First-principles data

[r2SCAN+rVV10//rev-vdW-DF2] H-transfer step from adsorbed SiHF3 to the Mo(110) surface, SiHF3* → SiF3* + H* (remark: the same calculation in rev-vdW-DF2 missed its lab check; it probably has a faster way to split; no saddle, as the path falls straight to the products): energy of the proposed path's top above the adsorbed reactant = 0.01 eV, energy of the proposed path's top relative to the gas-phase reactant = -0.33 eV